Simulation summary

the aqueous equilibrium [Co(SO4)(H2O)5]⁺ ⇌ [Co(SO4)(OH)(H2O)4] + H⁺, ligand, in any protonation state: sulfate / r²SCAN-D4/SMD//B3LYP-D4 with no outer waters and a literature proton hydration energy (remark: the same calculation in ωB97M-V/SMD missed its lab check; the method's mean absolute error on like measurements is 4.0 log units) / ionisation constant pKa at 25 °C: -1.3
aqueous equilibrium [Ce(C5H7O2)(H2O)6]³⁺ + H2O ⇌ [Ce(C5H7O2)(OH)(H2O)6]²⁺ + H⁺, ligand, in any protonation state: acetylacetonate / PBE0-D3(BJ)/SMD//B3LYP-D4 with no outer waters and a literature proton hydration energy (remark: the same calculation in ωB97M-V/SMD missed its lab check; the method's mean absolute error on like measurements is 4.1 log units) / ionisation constant pKa at 25 °C: 1.1
H⁺ release from [Ru(C₃H₄N₂)₂(H₂O)₄]³⁺ to form [Ru(C₃H₄N₂)₂(OH)(H₂O)₃]²⁺ in aqueous solution, ligand, in any protonation state: pyrazole / PBE0-D3(BJ)/SMD//B3LYP-D4 with no outer waters and a literature proton hydration energy (remark: the same calculation in ωB97M-V/SMD missed its lab check; the method's mean absolute error on like measurements is 4.1 log units) / ionisation constant pKa at 25 °C: -4.4
the aqueous equilibrium [Au(C2H4NO2)(H2O)] ⇌ [Au(C2H4NO2)(OH)]⁻ + H⁺, ligand, in any protonation state: glycinate / DLPNO-CCSD(T)/CBS//B3LYP-D4 plus ωB97M-V/SMD solvation with no outer waters and a literature proton hydration energy (remark: the same calculation in ωB97M-V/SMD missed its lab check; the method's mean absolute error on like measurements is 4.4 log units) / ionisation constant pKa at 25 °C: 5.9